DFT results

| formula | symmetry | method | result |
|---|---|---|---|
| KCd2AlF8 | No. 10 | DFT-r2SCAN | electron mass (along b) 0.52 m_e; electron mass (at 3° from [101]) 0.56 m_e; electron mass (at 3° from [10−1]) 0.62 m_e |
| ScGe2TaO8 | No. 119 | DFT-r2SCAN | electron mass (in the ab plane) 1.5 m_e; electron mass (along c) 2.9 m_e |
| CdIn2GeAs4 | I-42m | r2SCAN+rVV10 | electron mass (in the ab plane) 0.026 m_e; electron mass (along c) 0.019 m_e |
| Ba2AmS6 | No. 137 | r2SCAN+rVV10 | electron mass (in the ab plane) 3.6 m_e; electron mass (along c) 9.6 m_e |
| Mg2Co3O8 | No. 2 | r2SCAN+U | electron mass (at 5° from a) 4.0 m_e; electron mass (at 14° from [1−1−1]) 19 m_e; electron mass (at 21° from [01−1]) 40 m_e |
| NpI4 | C2/c | r2SCAN+rVV10 | electron mass (at 20° from [101]) 17 m_e; electron mass (along b) 28 m_e |
| Na3Li3HgCl8 | R-3m | DFT-r2SCAN | electron mass (in the ab plane) 0.55 m_e; electron mass (along c) 0.74 m_e |
| Ca5Sb2Te2 | No. 64 | r2SCAN+rVV10 | electron mass (along c) 0.68 m_e; electron mass (along b) 0.81 m_e; electron mass (along a) 14 m_e |
| C16H16ClNO2S2 | No. 7 | r2SCAN+rVV10 | electron mass (at 2° from a) 2.0 m_e; electron mass (at 2° from the normal to the ab plane) 42 m_e |
| NaNpCl5 | No. 15 | r2SCAN+rVV10 | electron mass (along c) 3.0 m_e |
| wurtz-stannite Li2CdGeO4 | - | DFT-r2SCAN | electron mass (along a) 0.33 m_e; electron mass (along c) 0.39 m_e; electron mass (along b) 0.41 m_e |
| C8H10ClN3O2 | No. 2 | r2SCAN+rVV10 | electron mass (along a) 1.9 m_e; electron mass (at 10° from [1−1−1]) 48 m_e |
| Pb2O(SO4) | C2/m | DFT-r2SCAN | electron mass (at 15° from a) 0.49 m_e; electron mass (along b) 0.51 m_e; electron mass (at 15° from the normal to the ab plane) 1.1 m_e |
| K2NaAlAs2 | No. 72 | r2SCAN+rVV10 | electron mass (along c) 0.19 m_e; electron mass (along a) 0.19 m_e; electron mass (along b) 0.20 m_e |
| AgRh(SO4)2 | C2/m | DFT-r2SCAN | electron mass (along b) 0.78 m_e; electron mass (at 25° from a) 4.5 m_e; electron mass (at 25° from the normal to the ab plane) 26 m_e |
| K3Lu(PO4)2 | No. 11 | DFT-r2SCAN | electron mass (at 2° from [101]) 0.51 m_e; electron mass (across that direction) 0.50 m_e |
| NaGdGe2O6 | No. 15 | DFT-r2SCAN | electron mass (at 6° from c) 0.39 m_e; electron mass (at 6° from the normal to the bc plane) 0.47 m_e; electron mass (along b) 0.52 m_e |
| Rb2AsHCl6 | No. 8 | r2SCAN+rVV10 | electron mass (along c) 0.48 m_e; electron mass (normal to the bc plane) 2.2 m_e; electron mass (along b) 2.3 m_e |
| Rb2PbHgO4 | No. 5 | DFT-r2SCAN | electron mass (at 4° from the normal to the ab plane) 0.42 m_e; electron mass (along b) 0.78 m_e; electron mass (at 4° from a) 0.85 m_e |
| C3H9AlO9 | R-3 | r2SCAN+rVV10 | electron mass (in the ab plane) 7.3 m_e; electron mass (along c) 3.9 m_e |
| Mg3VO4 | No. 65 | r2SCAN+U | electron mass (along b) 0.38 m_e; electron mass (along a) 0.38 m_e; electron mass (along c) 0.39 m_e |
| Cs2KPdF6 | I4/mmm | DFT-r2SCAN | electron mass (in the ab plane) 24 m_e |
| K2Sm2IrO7 | No. 167 | DFT-r2SCAN | electron mass (in the ab plane) 3.5 m_e; electron mass (along c) 16 m_e |
| Li3Fe2RhO6 | No. 12 | r2SCAN+U | electron mass (along b) 9.7 m_e; electron mass (along a) 9.8 m_e |